Computed values

1. Mn-substituted SnO$_2$ (P42/mnm, Sn-site dopant fraction x = 4.17%, N_Mn = 1.1×10²¹ cm⁻³), periodic charge-neutral doping, pristine r2SCAN lattice constants, SOC not included: r2SCAN (remark: not checked against measurements) E − E$_{VBM}$ of the second-lowest minority-spin Mn d level in the conduction band, band average 3.65 eV, energy of the bottom of the second-lowest minority-spin manganese d level in the conduction band above the valence-band maximum 3.38 eV, top of the second-lowest minority-spin Mn d level in the conduction band above the valence band edge 3.79 eV, occupation of the second-lowest Mn-d state within the conduction band (minority-spin channel) 0.0 %, Mn weight of the second-lowest minority-spin Mn d state in the conduction band 58 %